Simulation summary

Q: What does HSEsol give for In4N2PSb in P3m1 (-1% biaxial strain in the (0001) plane) (remark: doubtful)?
A: The total energy per atom referenced to zero strain is 1.911 meV per atom.

Task: estimate the DFT (r2SCAN) result for orthorhombic tridymite (SiO2) in C2221 (+2% biaxial strain in the (100) plane, other dimensions held).
Answer: total energy per atom referenced to zero strain 3.815 meV per atom and mean in-plane normal stress in the tension-positive convention 2.048 GPa